We ran r2SCAN+rVV10 on the (100) surface of chalcostibite CuSbS2 [Pnma] (12.0 Å film) and found that its surface energy σ is 0.63 J/m2.

We ran WC on the (111) surface of L12 LaPb3 [Pm-3m] (11.5 Å film) (remark: doubtful: it includes the strain energy of another functional's geometry) and found that its surface energy σ is 0.60 J/m2.